First-principles data

Calculations on monolayer MoSe2 on VN(100) with r2SCAN+rVV10 yield a unrelaxed work of separation of 0.650 J/m², a spacing of 2.91 Å, a work function of the contact of 3.79 eV and a change of vacuum level on adding the sheet of 0.392 eV. With r2SCAN, we obtain for the Al$_2$O$_3$/Mg$_3$Ti interface (remark: a learned potential made the glass; this method failed a lab check: effective work function on HfO₂) an effective work function of 3.36 eV. Calculations on a film of Fm-3m Pd (111) on P4/nmm LaCuOSe (102), coincidence cell 3 with r2SCAN+rVV10 yield a shortest distance across of 2.11 Å and an interface dipole of 1.54 eV. With r2SCAN+rVV10, we obtain for a film of Pnnm NiSb$_2$ (010) on 4H SiC (11-20) a shortest distance across of 2.03 Å and an interface dipole of -0.577 eV. Calculations on a Ti (0001) contact to SnO monolayer with r2SCAN+rVV10 with HSE06 band edges (remark: the sheet didn't stay whole; this method failed a lab check: a barrier's change between two contacts, against spectra) yield an electron barrier of 1.61 eV and a hole barrier of 2.38 eV. With r2SCAN with HSE06 band edges, we obtain for Ru/AlGaAs$_2$ (001) (remark: this method failed a lab check: a barrier's change between two contacts on one III–V crystal; this method failed a lab check: a barrier's change between two nitrides or other such compounds on Si or Ge) an electron barrier of 1.01 eV and a hole barrier of 0.732 eV. Calculations on P6/mmm NbAu2(10-10) on Fm-3m ZrO2(111) with r2SCAN+rVV10 yield a shortest distance across of 2.05 Å and an interface dipole of 0.429 eV. Calculations on Pm-3m KNiF3(110) on Pnma YFeO3(001) with r2SCAN+rVV10 yield a work of separation of 2.19 J/m², a shortest distance across of 1.99 Å and an interface dipole of 0.436 eV. Calculations on Sr3WO6 (P21/c) with HSE06 yield a calculated least direct gap of 4.74 eV and a calculated band gap with spin-orbit coupling of 4.50 eV. Calculations on CdI2 on SnS2 with r2SCAN+rVV10 yield a binding energy of 10.5 meV/Å², a spacing of 3.60 Å and an interface dipole of -0.0515 eV. Calculations on a C2/c LuNbO$_4$ (010)/Fm-3m PbF$_2$ (111) heterostructure with r2SCAN+rVV10 with HSE06 band edges yield a valence offset (film less substrate) of 0.350 eV and a conduction offset (film less substrate) of 0.125 eV. With r2SCAN+rVV10 with HSE06 band edges, we obtain for a Cmc2$_1$ Rb$_2$Se$_3$ (010)/Fm-3m LaN (100) heterostructure a valence offset (film less substrate) of -0.295 eV and a conduction offset (film less substrate) of 0.607 eV.